HfZr2PtAuNiAl3 (space group Imm2) | LDA (remark: doubtful: it includes the strain energy of another functional's geometry) | ΔHf: -0.80 eV per atom
Sr-Ca-Sn compound SrCaSn (space group F-43m) | PET-OMAD-S (machine-learned potential) | ΔHf: -0.62 eV per atom
Y-Pt-Al compound Y2Pt3Al (space group P6_3/mmc) | r2SCAN | ΔHf: -1.28 eV per atom
barium rhodium gallium arsenide BaRh2GaAs (space group I4mm) | LDA (remark: doubtful: it includes the strain energy of another functional's geometry) | ΔHf: -0.77 eV per atom
HgCdAsBr (space group Pmma) | rVV10 | ΔHf: -0.40 eV per atom
NbTaNaKO6 (space group Pmmm) | PBEsol | ΔHf: -2.65 eV per atom
tetragonal rutile tin dioxide | SevenNet-l3i5 (machine-learned potential) | ΔHf: -1.64 eV per atom; vs experiment: formation enthalpy -580.7 kJ/mol (tetragonal, 298 K)
Mo5WGe6Si6 (space group Amm2) | r2SCAN | ΔHf: -0.23 eV per atom
La-Ir-Al compound LaIrAl (space group Pnma) | r2SCAN | ΔHf: -0.89 eV per atom
Cs2HOCl (space group P2_1/m) | r²SCAN+rVV10 | ΔHf: -1.80 eV per atom
strontium lead copper oxide SrPbCu4O6 (space group C2/m) | PBEsol (remark: doubtful: it relaxed to a cell whose proportions differ from the given one's by over 8%) | ΔHf: -1.07 eV per atom
Sr-Au-Sn compound SrAu3Sn2 (space group C2/m) | r2SCAN | ΔHf: -0.48 eV per atom